Computed values

Within PBEsol, Zr substituting for Y in YPtSi (Pnma) (1 in 8) is found to have a ΔE_sub of 0.40 eV.

W substituting for V (site 2 of 4) in HfTa3V4C8 (Pm) (1 in 8) was studied in HSE06 (remark: doubtful: it includes the strain energy of another functional's geometry), where its ΔE_sub equals 1.24 eV.

V substituting for Ti in Sr3Ti2RhO9 (P-3m1) (1 in 6) was studied in r2SCAN, where its ΔE_sub equals 1.45 eV.

Within r2SCAN+SOC, W substituting for Ta in Ta4AlSi (I422) (1 in 16) (remark: doubtful: it includes the strain energy of another functional's geometry) is found to have a ΔE_sub of 0.66 eV.